compound  symmetry  system  theory  remark  result
tungsten monocarbide  #187  isolated [2-1-10] nanowire with a diameter of 0.85 nm, made, 16 atoms per repeat, as W8C8  RPBE on rescaled r2SCAN geometries  not checked against measurements  excess energy over the bulk crystal (0 K) 1.135 eV/atom; excess energy per nominal surface area (0 K) 3.67 J/m²
Si(001)-(2×1):H with non-rebonded SB steps  -  reaction H* + H* → H2(g) (recombinative desorption) at two neighbouring atoms of a step's edge (Ge-H and Ge-H), 4.73 nm² cell  RPBE//r2SCAN+rVV10  not checked against measurements; a state with two lone dangling bonds may have a lower, spin-polarized form; its electronic state is in doubt  reaction energy (to the separated products) 1.41 eV